With PBEsol, we obtain for Al2O3: α-Al2O3 with 1 O and 1 H added, in charge state −1, structure 1cee2c an energy relative to the initial configuration of 1.19 eV.

With r2SCAN, we obtain for Si: the Si(001) surface with 2 N and 2 H added, structure 18f26c an energy relative to the initial configuration of -2.46 eV.

With PBEsol, we obtain for SiC: 4H-SiC with 1 B, 2 C and 1 N added, and 1 Si removed, in charge state +1, structure 388cf9 an energy relative to the initial configuration of -0.68 eV.

With PBEsol, we obtain for MoS2: monolayer MoS2 with 3 O added, structure 8e96b4 an energy relative to the initial configuration of -1.78 eV.

With PBEsol, we obtain for C: diamond with 3 C removed, in charge state −1, structure 3556ab an energy relative to the initial configuration of -1.66 eV.

With PBEsol, we obtain for SiO2: α-quartz with 1 N and 1 O added, in charge state −2, structure f1e522 an energy relative to the initial configuration of 1.18 eV.

Calculations on ZrO2: monoclinic ZrO2 with 1 C and 2 Si added, and 2 Zr removed, structure 1f9470 with PBEsol yield an energy relative to the initial configuration of -0.24 eV.

Calculations on HfO2: monoclinic HfO2 with 1 O and 4 H added, in charge state +2, structure f694bc with PBEsol yield an energy relative to the initial configuration of -0.69 eV.

With r2SCAN, we obtain for InP: InP with 2 N added, and 2 In and 1 P removed, structure d153d9 an energy relative to the initial configuration of -0.16 eV.

With PBEsol, we obtain for MgO: MgO with 1 C and 2 H added, and 1 Mg removed, in charge state +2, structure 32c488 an energy relative to the initial configuration of -0.04 eV.

With PBEsol, we obtain for TiN: the TiN(001) surface with 1 Hf, 1 N and 2 H added, structure a74be2 an energy relative to the initial configuration of -0.37 eV.

With PBEsol, we obtain for Ge: germanium with 1 O, 2 P and 1 H added, and 2 Ge removed, in charge state +1, structure 00e18d an energy relative to the initial configuration of 0.59 eV.

Calculations on In2O3: In2O3 with 4 O added, in charge state −2, structure 321308 with PBEsol yield an energy relative to the initial configuration of 0.30 eV.

With PBEsol, we obtain for GaN: GaN with 1 F, 1 Mg and 2 H added, and 1 Ga and 1 N removed, in charge state +1, structure 6881f3 an energy relative to the initial configuration of 0.12 eV.

With PBEsol, we obtain for BN: monolayer hexagonal BN with 1 O added, and 2 B and 1 N removed, structure 2af4b7 an energy relative to the initial configuration of -0.77 eV.

With PBEsol, we obtain for Ru: the Ru(0001) surface with 2 C and 2 O added, structure 92831f an energy relative to the initial configuration of -0.78 eV.